Calculated properties

PBEsol run on cubic ordered Mg₀.₅Zn₀.₅Al₂O₄ [F4̄3m] finished: mean electron mass = 0.36 m_e
PBE run on hexagonal CoAg [P6̄m2], (112̄0) facet, 8.0 Å film finished: density of states within about 0.2 eV of the Fermi level = 1.030 states/eV per atom, largest spin moment on one atom = 1.833 μB
LAK run on triclinic AlIn₃Ga₂As₆ [P1] finished: hole mass (harmonic mean over directions) = 0.162 m_e
PBE run on rhombohedral GaSc₃O₆ [R3̄], Zr-on-Sc substitution (Zr_Sc) (site 1 of 2), 1 in 12 (remark: doubtful) finished: net spin moment of the cell = 0.315 μB, largest spin moment on one atom = 0.035 μB